Compound & Symmetry & System & Theory & Remark & Result \\
\hline
FeSeTe & P2/m, monoclinic & neutral Se vacancy defect (VSe), simulation box of 24 atoms & DFT-HSE06 & - & cell spin magnetic moment 6 μ_B; maximum site-projected spin moment 2.304 μ_B \\
ilmenite-type ZnSiO3 & R-3 & Sn substituting for Si, 25% Sn & DFT-HSE06 & - & theoretical widest DOS gap near the Fermi level EF 4.975 eV; theoretical highest occupied to lowest unoccupied eigenvalue gap 4.975 eV \\
Te2V3 & I4/mmm, tetragonal & 2D slab, 1 ML & rVV10 & - & electronic density of states near the Fermi level (within about 0.2 eV) 0.764 states/eV per atom \\
AgAlO2 & I-42d & (110) surface, 7.0 Å film & DFT-PBEsol & - & γ_surf 1.4 J m-2 \\
NiPtTa5Ti & Pmm2, orthorhombic & - & DFT-HSE06 & - & average volume per atom 16 A^3/atom \\
BRh & P63/mmc, hexagonal & - & DFT (LDA) & - & electronic density of states near the Fermi level (within about 0.4 eV) 0.133 states/eV per atom \\
ZnReF6 & R-3 & (11-20) surface, 10.3 Å film & DFT-PBEsol & - & net magnetic moment μ 0.4 μB per atom \\
phenacite-type Ge3N4 & - & Be-on-Ge substitution (BeGe), substitution level 1/18 & DFT-PBEsol & - & substitution energy 1.4 eV \\
Heusler Co2MnGa & Fm-3m & Rh substituting for Co, 1 in 16 & DFT-r2SCAN & - & electronic density of states near the Fermi level (within about 0.4 eV) 0.704 states/eV per atom; spin polarization near the Fermi level 16.86 %; cell spin magnetic moment 34.8 μ_B; maximum site-projected spin moment 3.049 μ_B \\
CuNiRhTa & I-4m2, tetragonal & Ru-on-Rh substitution (RuRh), 20% Ru-doped & DFT-r2SCAN & - & electronic density of states near the Fermi level (within about 0.4 eV) 0.467 states/eV per atom \\
FeB2O4 & C2/c & Cu substituting for Fe, 1 in 4 & DFT-r2SCAN & not the ground state; doubtful: the smearing may have much effect on the result & theoretical highest occupied to lowest unoccupied eigenvalue gap 0.000 eV \\
Cl6CsMnV(11-20) surface & P312, trigonal & 6.3 Å thick film & r2SCAN+rVV10 & - & net magnetic moment μ 0.8 μB per atom \\
FeGaV & - & (110) slab, approximately 10 Å thick & DFT-HSE06 & - & work function Φ 4.6 eV \\
Ba5Bi2OSe & P4/mmm & Br substituting for Se, 1 in 4 & WC & doubtful & substitution energy 0.2 eV \\
Au3InSbBi & P21/m & (100) surface, 14.8 Å film & HLE17 & - & work function Φ 4.9 eV \\
AuHfIn & Cmcm, orthorhombic & - & PET-OMAD-S (machine-learned potential) & - & compression modulus 91 GPa \\
PoZr(10-10) surface & P63/mmc, hexagonal & 6.5 Å thick film & BEEF-vdW & doubtful & electronic density of states near the Fermi level (within about 0.2 eV) 0.500 states/eV per atom \\
La2Mn2CGe2 & C2/m & (010) surface, 4.1 Å film & DFT-PBEsol & - & electronic density of states near the Fermi level (within about 0.2 eV) 0.860 states/eV per atom; spin polarization near the Fermi level -9.64 %; maximum site-projected spin moment 1.835 μ_B \\
L12 FePd3 & Pm-3m & Bi substituting for Pd, 1 in 24 & DFT-HSE06 & - & electronic density of states near the Fermi level (within about 0.4 eV) 0.373 states/eV per atom; spin polarization near the Fermi level -32.40 %; maximum site-projected spin moment 3.874 μ_B \\
InSb5Se4Te5 & Cm, monoclinic & 2D slab, 1 ML & rVV10 & - & hole effective mass (harmonic mean over directions) 0.462 m_e \\
TiAl3-type Pd3In & I4/mmm & Ga substituting for In, 1 in 8 & DFT-HSE06 & doubtful: the average over energy may be far from the value at the Fermi level itself, and can even change the other way & electronic density of states near the Fermi level (within about 0.4 eV) 0.286 states/eV per atom \\
Hf3S2Se8Zr2 & Cm, monoclinic & 2D slab, 2-layer & r2SCAN+D3(BJ) & - & EA 5.1 eV \\
Ti2SnN & - & (11-20) film, about 8 Å thick (on the ordered crystal's own axes), with Si for the outermost Sn & DFT-r2SCAN & - & net magnetic moment μ 0.1 μB per atom \\
N2SeZr2(10-11) surface & P63/mmc, hexagonal & 6.1 Å thick film & DFT-r2SCAN & - & theoretical VBM–CBM gap 1.1 eV \\